[B2GP-PLYP-D3(BJ)//ωB97X-D3(BJ)] formation of the NH2⁺/MoF5⁻ ion pair in electron collisions with free MoF5(NH2) molecules (remark: not checked against measurements): 0 K thermochemical threshold energy = 10.16 eV
[CCSD(T)//ωB97X-D3(BJ)] gas-phase ion-pair formation e⁻ + SeH(SiMe3) → SeH⁻ + SiMe3⁺ + e⁻ (remark: not checked against measurements): 0 K thermochemical threshold energy = 7.65 eV
[PBE0-D3(BJ)//ωB97X-D3(BJ)] the gas-phase dissociative ionization e⁻ + IrF(NH2) → Ir(NH2)⁺ + F + 2 e⁻ (remark: not checked against measurements; a ground state's spin is unsure): 0 K thermochemical threshold energy = 12.61 eV
[B2GP-PLYP-D3(BJ)//ωB97X-D3(BJ)] gas-phase ion-pair formation e⁻ + Hf(NMe2)3(OEt) → Hf(NMe2)3⁺ + OEt⁻ + e⁻ (remark: not checked against measurements): 0 K thermochemical threshold energy = 8.92 eV
[r²SCAN-D4//ωB97X-D3(BJ)] the gas-phase dissociative ionization e⁻ + TaH2Cl3 → TaHCl3⁺ + H + 2 e⁻ (remark: not checked against measurements): 0 K thermochemical threshold energy = 9.87 eV
[r²SCAN-D4//ωB97X-D3(BJ)] the gas-phase dissociative electron attachment e⁻ + MeNH2 → CH3⁻ + NH2, parent molecule: methylamine (remark: not checked against measurements): 0 K thermochemical threshold energy = 3.36 eV
[B2GP-PLYP-D3(BJ)//ωB97X-D3(BJ)] the gas-phase dissociative electron attachment e⁻ + InF2(NH2) → InF(NH2) + F⁻ (remark: not checked against measurements): 0 K thermochemical threshold energy = 1.22 eV
[ωB97M-V//ωB97X-D3(BJ)] gas-phase dissociative ionization e⁻ + VO(OMe) → VO + OCH3⁺ (rearranged) + 2 e⁻ (remark: not checked against measurements): 0 K thermochemical threshold energy = 11.19 eV
[CCSD(T)//ωB97X-D3(BJ)] gas-phase dissociative ionization e⁻ + MgCl(OMe) → Mg(OMe)⁺ + Cl + 2 e⁻ (remark: not checked against measurements): 0 K thermochemical threshold energy = 12.12 eV
[B2GP-PLYP-D3(BJ)//ωB97X-D3(BJ)] gas-phase electron-impact dissociative ionization e + GeFBr3 → GeFBr2⁺ + Br + 2e (remark: not checked against measurements): 0 K thermochemical threshold energy = 11.67 eV
[B2GP-PLYP-D3(BJ)//ωB97X-D3(BJ)] the gas-phase ion-pair formation e⁻ + C3F8 → i-C3F7⁺ + F⁻ + e⁻, parent molecule: octafluoropropane (remark: not checked against measurements): 0 K thermochemical threshold energy = 11.58 eV
[PBE0-D3(BJ)//ωB97X-D3(BJ)] the gas-phase dissociative ionization e⁻ + ZrBr2 → ZrBr⁺ + Br + 2 e⁻ (remark: not checked against measurements): 0 K thermochemical threshold energy = 11.19 eV
[r²SCAN-D4//ωB97X-D3(BJ)] dissociative electron attachment to gas-phase SnCl2Br2 yielding SnClBr2⁻ + Cl (remark: not checked against measurements): 0 K thermochemical threshold energy = -0.51 eV
[ωB97M-V//ωB97X-D3(BJ)] gas-phase dissociative electron attachment e⁻ + InMe(tBu) → In(tBu)⁻ + CH3 (remark: not checked against measurements): 0 K thermochemical threshold energy = 0.93 eV
[r²SCAN-D4//ωB97X-D3(BJ)] gas-phase electron-impact dissociative ionization e + SnOF → SnF⁺ + O + 2e (remark: not checked against measurements): 0 K thermochemical threshold energy = 10.95 eV
[PBE0-D3(BJ)//ωB97X-D3(BJ)] the gas-phase dissociative electron attachment e⁻ + Nb(NtBu)Br2 → Nb(NtBu)Br⁻ + Br (remark: not checked against measurements): 0 K thermochemical threshold energy = 2.77 eV
[CCSD(T)//ωB97X-D3(BJ)] gas-phase ion-pair formation e⁻ + AlMe2(OEt) → AlMe(OEt)⁺ + CH3⁻ + e⁻ (remark: not checked against measurements): 0 K thermochemical threshold energy = 9.79 eV
[B2GP-PLYP-D3(BJ)//ωB97X-D3(BJ)] formation of the Ga(NH2)2⁺/NH2⁻ ion pair in electron collisions with free Ga(NH2)3 molecules (remark: not checked against measurements): 0 K thermochemical threshold energy = 9.75 eV
[r²SCAN-D4//ωB97X-D3(BJ)] the gas-phase dissociative ionization e⁻ + SeMe(NHMe) → SeMe + NHMe⁺ (rearranged) + 2 e⁻ (remark: not checked against measurements): 0 K thermochemical threshold energy = 8.22 eV
[r²SCAN-D4//ωB97X-D3(BJ)] gas-phase dissociative ionization e⁻ + tBuCHO → tBu + HCO⁺ + 2 e⁻, parent molecule: 2,2-dimethylpropanal: 0 K thermochemical threshold energy = 11.51 eV
[B2GP-PLYP-D3(BJ)//ωB97X-D3(BJ)] gas-phase EI fragmentation pathway AlCl(PH3) + e⁻ → Al(PH3) + Cl⁺ + 2e⁻ (remark: not checked against measurements): 0 K thermochemical threshold energy = 17.85 eV
[CCSD(T)//ωB97X-D3(BJ)] polar dissociation of an isolated SiCl(NH2)3 molecule to Si(NH2)3⁺ and Cl⁻ by electron impact (remark: not checked against measurements): 0 K thermochemical threshold energy = 6.95 eV
[B2GP-PLYP-D3(BJ)//ωB97X-D3(BJ)] the gas-phase dissociative electron attachment e⁻ + MnCl(CO)2 → Mn(CO)2 + Cl⁻ (remark: not checked against measurements; spin-contaminated): 0 K thermochemical threshold energy = 0.36 eV
[CCSD(T)//ωB97X-D3(BJ)] gas-phase dissociative electron attachment e⁻ + SnMeI2 → SnI2⁻ + CH3 (remark: not checked against measurements): 0 K thermochemical threshold energy = -0.84 eV